hydroxylated monoclinic HfO2(-111), with 2.3 terminal OH and 2.3 bridging OH per nm², N atom (in C4H13N2OZr; bonded to 2 C and Zr, and to Hf of the surface; one of 2 alike) of the adsorbed product of the step O-Zr(NMe2)3* + H2O → O-Zr(NMe2)2(OH)* + HNMe2 (earlier: Zr(NMe2)4 binds at O-H and loses NMe2 as HNMe2), coverage 0.76 per nm² by PBEsol ΔSCF on r2SCAN+rVV10 geometries (remark: its lab check passed, but had no case like this; the product may have lower forms) -> N 1s core ionization energy (relative to the vacuum level of the surface with no adsorbate, calibrated using one experimental peak) 403.25 eV
formation of [As(C2O4)2(OH)2]⁻ and 2 H2O from [As(C2O4)(OH)4]⁻ and C2H2O4 in water, ligand, in any protonation state: oxalate by LC-ωPBE-D3(BJ)/SMD//B3LYP-D4 with no outer waters (remark: not checked against measurements, and ωB97M-V/SMD's mean absolute error on binding constants is 9.3 log units) -> log K value for the reaction at 25 °C 4.3
wz-ZnO with a cation-site Be concentration of 8.33%, (0001) thin film, in-plane biaxial strain +3%, one Zn44Be4O48 quasirandom supercell, homogeneous ferroelectric switching along the path through the planar h-BN-like configuration by HSE06 on r2SCAN+rVV10 geometries (remark: not checked against measurements) -> ΔEsw (switching barrier) 155.1 meV per formula unit
short-circuited TiN(111)/Al0.67Sc0.33N(0001)/TiN(111) capacitor with a wurtzite film and Ti-terminated electrodes, 8 cation planes thick, ordered alloy with zigzag chains of the rarer cation, rock-salt TiN strained to fit the film, single domain, with 1/3 O added for each outermost cation at its top interface by PBEsol with a finer k-mesh on r2SCAN+rVV10 geometries (remark: not checked against measurements; the electrode is strained by up to 5.6%; an interface reacted) -> energy difference between polarization states (up minus down) -0.42 J/m2
NbN (P-6m2), Ag migration by the interstitial mechanism by PBEsol on r2SCAN geometries (remark: not checked against measurements; a lower, disordered structure isn't counted) -> activation energy for migration within the (001) plane 1.47 eV, migration barrier in all three dimensions 2.16 eV, transition-state solution energy of Ag, highest saddle, vs. elemental bulk Ag 14.80 eV
perovskite SrZrO3 with 1 Al for Zr and 1 interstitial H in 8 formula units, lowest arrangement found, stress-free, space group P1, pseudocubic axes a ≤ b ≤ c by PBEsol on r2SCAN+rVV10 geometries (remark: this method missed its lab check) -> optical dielectric constant ε_opt (E ∥ a) 4.60, clamped-ion permittivity along the b axis 4.43, c-axis electronic dielectric constant 4.59
near-interfacial O_i defect in the a-Al2O3/single-layer MoS2 heterostructure, 0.4 Å into the monolayer MoS2 from interface 1, bonded to 1 S at charge 0, bonded to 2 Al + 1 H at charge -2 by TASK (remark: one site in one model; shallow levels aren't counted; includes a wider rearrangement of the stack; the defect moves or rebonds away from this site) -> equilibrium defect charge for any Fermi-level position within the band gap of monolayer MoS2 0.00 e
W(110) (clean surface), intact adsorbed N2O, 0.88 nm⁻² coverage by r2SCAN on r2SCAN+rVV10 geometries (remark: at best metastable, as a reacted form is lower) -> adsorbate-modified work function 5.19 eV